{"compound": "monoclinic HfO2(001)/amorphous SiO2 stack", "system": "O atom (bonded to 1 Si at 1.61 Å and 2 Hf at 2.20 to 2.34 Å; 4.7 Å from the defect's centre; 0.2 Å into the monoclinic HfO2 from the interface) at an O vacancy with 2 La in place of 2 Hf beside it (charge -2; 1.0 Å into the monoclinic HfO2 from the interface) in a stack", "method": "r2SCAN ΔSCF on HSE06 geometries", "remark": "atoms' shifts narrowly missed their lab check; one small model of the interface; includes a wider rearrangement of the stack", "core-level O 1s binding-energy shift (relative to the mean line inside the monoclinic HfO2 without the defect) [eV]": 0.11}
{"compound": "bare cubic TaN(100), distorted", "system": "O atom (bonded to C, and to Ta of the surface; accepting an H bond from O) of intact adsorbed hexafluoroacetylacetone (enol), coverage 0.65 per nm²", "method": "PBEsol ΔSCF on r2SCAN+rVV10 geometries", "remark": "not checked against measurements; the thin slab distorts; the surface is metastable, as it has a lower form; the slab is probably too thin, so it may be 0.4 eV off", "core-level O 1s binding-energy shift (relative to O bonded to C in gaseous Hhfac, after adding the adsorbate-free surface's work function) [eV]": -3.43}
{"compound": "amorphous ternary oxide containing gallium and zinc in a mole ratio of 1 to 1", "system": "O atom (neighbours Zn at 1.96 Å (which has 4 O), Zn at 1.98 Å (4 O), Zn at 2.02 Å (4 O), Zn at 2.09 Å (5 O)), pristine structure from quench run 2", "method": "HSE06 ΔSCF on r2SCAN geometries", "remark": "not checked against measurements; a learned potential made the glass", "core-level O 1s binding-energy shift (relative to its element's mean in the defect-free film) [eV]": -0.57}
{"compound": "amorphous 1:3:2 indium-gallium-zinc oxide", "system": "O atom (neighbours Zn at 1.93 Å (which has 4 O), Ga at 2.03 Å (5 O), In at 2.16 Å (6 O); 3.89 Å from the defect) at an O vacancy holding one H (charge -1; as H on metal; the missing O was bonded to 1 In, 1 Ga and 1 Zn; nearest metals Zn at 1.8 Å, In at 2.3 Å, Ga at 2.8 Å, Zn at 3.2 Å and Ga at 3.5 Å)", "method": "r2SCAN ΔSCF", "remark": "not checked against measurements; a learned potential made the glass; metals trap two of the electrons, and in HSE06 such forms are almost never as stable as charge +1; includes a lasting rearrangement of the glass; without the cell's charged background, about 0.2 eV higher per unit of positive charge", "core-level O 1s binding-energy shift (relative to its element's mean in the defect-free film) [eV]": -0.63}
{"compound": "a-SiO2 (4.1 Si-CH3/nm²)", "system": "O atom (in a molecule with no bond to the surface; bonded to H and P; donating an H bond to O; one of 2 alike) of intact adsorbed BuPO3H2, adsorption density 0.69 nm⁻²", "method": "HSE06 ΔSCF on r2SCAN+rVV10 geometries", "remark": "not checked against measurements; one small patch, and a learned potential made the glass", "core-level O 1s binding-energy shift (relative to O bonded to H and P in gaseous BuPO3H2) [eV]": -1.65}
{"compound": "amorphous 2:3:1 indium-gallium-zinc oxide", "system": "O atom (of a hydroxyl; neighbours In at 2.15 Å (which has 6 O), In at 2.24 Å (6 O), In at 2.39 Å (5 O); H at 0.981 Å; 0.98 Å from the defect) at interstitial H (charge +1; as a hydroxyl; nearest metals Ga at 2.6 Å, In at 2.6 Å, Ga at 2.7 Å, In at 2.8 Å and In at 3.0 Å)", "method": "r2SCAN ΔSCF", "remark": "a learned potential made the glass; without the cell's charged background, about 0.2 eV higher per unit of positive charge", "core-level O 1s binding-energy shift (relative to its element's mean in the defect-free film) [eV]": 1.42}
{"compound": "SiO2/Si(001) under 1.5% biaxial compressive strain", "system": "O atom (bonded to 2 Si at 1.61 to 1.68 Å with an angle of 131°; 3.1 Å from the defect's centre; 1.5 Å into the amorphous SiO2 from the interface) at a Si dangling bond (backed by three Si, a centre of the Pb family) (charge -1; 0.7 Å into the Si from the interface) in a stack", "method": "HSE06 ΔSCF", "remark": "atoms' shifts narrowly missed their lab check; one small model of the interface", "core-level O 1s binding-energy shift (relative to the same atom without the defect) [eV]": -0.69}
{"compound": "a-HfO2 between two TaN(001) contacts", "system": "O atom (bonded to 5 Hf at 2.24 to 2.70 Å; 4.3 Å into the amorphous HfO2 from the electrode's outer plane) in a stack", "method": "LAK ΔSCF on r2SCAN geometries", "remark": "atoms' shifts narrowly missed their lab check; one small model of the interface; the shift's zero is unsure by a few tenths of an eV", "core-level O 1s binding-energy shift (relative to the mean line 3 to 5.5 Å from the metal in the amorphous HfO2) [eV]": -0.07}
{"compound": "a-HfO2-coated a-InGaZnO4", "system": "O atom (bonded to 1 In at 2.10 Å and 2 Hf at 2.14 to 2.25 Å; 0.4 Å into the amorphous InGaZnO4 from the interface) in a stack", "method": "HSE06 ΔSCF", "remark": "atoms' shifts narrowly missed their lab check; one small model of the interface", "core-level O 1s binding-energy shift (relative to the mean line inside the amorphous InGaZnO4) [eV]": -1.50}
{"compound": "a-ZrO2-coated a-Al2O3", "system": "O atom (bonded to 1 Al at 1.85 Å and 2 Zr at 2.04 to 2.15 Å; 2.9 Å from the defect's centre; 1.7 Å into the amorphous ZrO2 from the interface) at an O vacancy (charge 0; 3.1 Å into the amorphous ZrO2 from the interface) in a stack", "method": "PBEsol ΔSCF on HSE06 geometries", "remark": "atoms' shifts narrowly missed their lab check; one small model of the interface; includes a wider rearrangement of the stack", "core-level O 1s binding-energy shift (relative to the mean line inside the amorphous ZrO2 without the defect) [eV]": 0.68, "initial-state part of the O 1s shift (relative to the mean line inside the amorphous ZrO2 without the defect) [eV]": 0.37, "final-state (screening) part of the O 1s shift (relative to the mean line inside the amorphous ZrO2 without the defect) [eV]": 0.31}
{"compound": "amorphous InGaZnO4 of low density (4.75 g/cm³)", "system": "O atom (neighbours Zn at 2.00 Å (which has 4 O), Zn at 2.05 Å (4 O), In at 2.11 Å (6 O), In at 2.15 Å (5 O)), defect-free, quenched sample 6", "method": "r2SCAN ΔSCF", "remark": "not checked against measurements; a learned potential made the glass", "core-level O 1s binding-energy shift (relative to its element's mean in the defect-free film) [eV]": -0.26}
{"compound": "a-HfO2-coated a-In3GaZn2O8", "system": "O atom (bonded to 1 Ga at 1.90 Å, 1 Hf at 2.11 Å and 2 In at 2.22 to 2.29 Å; 2.4 Å from the defect's centre; 1.2 Å into the amorphous In3GaZn2O8 from the interface) at an O vacancy (charge 0; 1.6 Å into the amorphous In3GaZn2O8 from the interface) in a stack", "method": "r2SCAN ΔSCF on HSE06 geometries", "remark": "atoms' shifts narrowly missed their lab check; one small model of the interface", "core-level O 1s binding-energy shift (relative to the mean line inside the amorphous In3GaZn2O8 without the defect) [eV]": 0.31}